Computed values

According to r2SCAN, a Vac_Sn× center in trigonal Sr₃PtIn₃Sn₂ (space group P31m) (27-atom cell) has a mean outward displacement of first-shell atoms from the defect site of -0.033 Å and a maximum host-atom displacement Δr_max of 0.116 Å. At the r2SCAN level, a Nb_Zn× center (site 2 of 3) in tetragonal Hf₄NbZn₅ (space group P4/mmm) (40-atom cell) shows a mean outward displacement of first-shell atoms from the defect site of 0.015 Å and a maximum host-atom displacement Δr_max of 0.081 Å. According to r2SCAN, a Vac_O× center in cubic Sc₆In₂O (space group Fm-3m) (36-atom cell) has a mean outward displacement of first-shell atoms from the defect site of 0.015 Å and a maximum host-atom displacement Δr_max of 0.015 Å. At the r2SCAN level, a Vac_P× center (site 1 of 6) in rhombohedral In₆AlP₆Sb (space group R3m) (42-atom cell) shows a mean outward displacement of first-shell atoms from the defect site of -0.312 Å and a maximum host-atom displacement Δr_max of 0.409 Å. According to r2SCAN, a neutral C vacancy (site 1 of 5) in Nb2Si3C5 (space group P3m1) (40-atom cell) has a mean outward displacement of first-shell atoms from the defect site of 0.223 Å and a maximum host-atom displacement Δr_max of 0.584 Å. According to r2SCAN+D3(BJ), a Vac_Sn× center (site 3 of 3) in monoclinic MgSn₃Zn₂O₆ (space group Cm) (24-atom cell) has a mean outward displacement of first-shell atoms from the defect site of 0.293 Å and a maximum host-atom displacement Δr_max of 1.288 Å. At the r2SCAN level, an Ag_Zn× center in tetragonal Ag₂ZnCl₄ (space group I-4) (35-atom cell) shows a mean outward displacement of first-shell atoms from the defect site of 0.143 Å and a maximum host-atom displacement Δr_max of 0.762 Å. According to r2SCAN, a Vac_Co× center (4-fold site) in orthorhombic TiCo₂NiSi₂ (space group Pmn2₁) (24-atom cell) has a mean outward displacement of first-shell atoms from the defect site of -0.124 Å and a maximum host-atom displacement Δr_max of 0.347 Å.